Computed values

| formula | theory | remark | result | experiment |
|---|---|---|---|---|
| ZnSe (111)B [F-43m]/Ag2BaSnSe4 (010) [I222] interface, coincidence cell 2 | r2SCAN+rVV10 | - | interfacial work of separation 0.416 J/m^2; shortest distance across the interface 2.37 Å; interface dipole (ID) 0.887 eV | - |
| Pnma Co2Si(101) on Pnma Ir3Si4(100) | r2SCAN+rVV10 | - | interfacial work of separation 4.17 J/m^2; shortest distance across the interface 2.11 Å; contact potential difference 0.421 eV | - |
| Pt (111) [Fm-3m]/Cu2SnTe3 (101) [Imm2] interface | r2SCAN+rVV10 | - | interfacial work of separation 2.22 J/m^2; shortest distance across the interface 2.57 Å; contact potential difference 1.39 eV | - |
| corundum-type Al2O3 (01−12)–Cu (111) interface | r2SCAN+rVV10 | this method failed a lab check: a work of adhesion's change between two substrates | interfacial work of separation 1.15 J/m^2; adhesion work (no more than twice the surface energy of the metal) 1.15 J/m^2; contact angle θ 112 deg | Cu on Al2O3 (α): work of adhesion = 0.475 J/m² (solid metal, hydrogen atmosphere, high temperature, contact angle) |
| V3Sn (111) [Pm-3n]/RbNdO2 (0001) [R-3m] interface | r2SCAN+rVV10 | this method failed a lab check: work of separation | interfacial work of separation 0.349 J/m^2 | - |
| LaPt2 (110) [Fd-3m]/VH2 (111) [Fm-3m] interface | r2SCAN+rVV10 | - | interfacial work of separation 2.18 J/m^2; shortest distance across the interface 1.76 Å; contact potential difference -1.38 eV | - |
| ZrGeO4 (001) [I41/a]/Lu2Ti2O7 (100) [Fd-3m] interface | r2SCAN+rVV10 | - | interfacial work of separation 1.92 J/m^2; shortest distance across the interface 2.04 Å; interface dipole (ID) -0.0308 eV | - |
| Ba2MgWO6 (100) [Fm-3m]/AgGaS2 (101) [I-42d] interface | r2SCAN+rVV10 | - | interfacial work of separation 0.971 J/m^2; shortest distance across the interface 1.80 Å; interface dipole (ID) -2.30 eV | - |
| PbBr2 (100) [Pnma]/BaSnO3 (100) [Pm-3m] interface | r2SCAN+rVV10 | - | interfacial work of separation 0.891 J/m^2; shortest distance across the interface 2.46 Å; interface dipole (ID) 1.38 eV | - |
| P42/mnm RuIn3(100) on P41212 TeO2(110) | r2SCAN+rVV10 | - | interfacial work of separation 1.84 J/m^2; shortest distance across the interface 2.02 Å; interface dipole (ID) -0.968 eV | - |
| Cs2HgO2 (110) [I4/mmm]/CuGaS2 (101) [I-42d] interface | r2SCAN+rVV10 | - | interfacial work of separation 0.557 J/m^2; shortest distance across the interface 1.91 Å; interface dipole (ID) -2.37 eV | - |
| Pa-3 PtAs2(100) on I4/mmm Ba2SnO4(001) | r2SCAN+rVV10 | - | interfacial work of separation 0.452 J/m^2; shortest distance across the interface 1.88 Å; interface dipole (ID) 4.41 eV | - |
| Im-3m K(110) on F-43m ZnS(110) | r2SCAN+rVV10 | this method failed a lab check: work of separation | interfacial work of separation 0.462 J/m^2 | - |
| Nb3Ge (110) [Pm-3n]/Sr3SnO (110) [Pm-3m] interface | r2SCAN+rVV10 | - | interfacial work of separation 1.75 J/m^2; shortest distance across the interface 2.08 Å; contact potential difference 1.84 eV | - |
| β-gallia-type Al2O3 (100)–Ru (0001) interface | r2SCAN+rVV10 | this method failed a lab check: a work of adhesion's change between two substrates | interfacial work of separation 0.730 J/m^2; adhesion work (no more than twice the surface energy of the metal) 0.728 J/m^2; contact angle θ 141 deg | - |
| C2/m AlWO4(20-1) on P4mm BaTiO3(110) | r2SCAN+rVV10 | - | interfacial work of separation 0.690 J/m^2; shortest distance across the interface 1.80 Å; interface dipole (ID) 1.14 eV | - |